1. niobium subnitride (P-31m), one Cl atom captured by the N monovacancy, lowest in energy of the symmetry-distinct N sites: PBEsol on rescaled r2SCAN geometries (remark: not checked against measurements; the lowest interstitial has a host atom off its site, which may take a high barrier to reach; in the undisturbed crystal it would dissolve less, bind to vacancies more strongly and perhaps move faster) log10 of the vacancies per host atom needed to trap half of the Cl (100 °C) -30.0, log10 of the vacancies per host atom needed to trap half of the Cl (400 °C) -16.6, log10 of the vacancies per host atom needed to trap half of the Cl (800 °C) -10.3
2. VN (P-6m2), Cl trapped at a vacancy of N: r²SCAN (remark: not checked against measurements; the lowest interstitial has a host atom off its site, which may take a high barrier to reach; in the undisturbed crystal it would dissolve less, bind to vacancies much more strongly and perhaps move faster; the small cell strains the interstitial, raising its energy) log10 of the vacancies per host atom needed to trap half of the Cl (100 °C) -110.7, log10 of the vacancies per host atom needed to trap half of the Cl (400 °C) -61.1, log10 of the vacancies per host atom needed to trap half of the Cl (800 °C) -38.1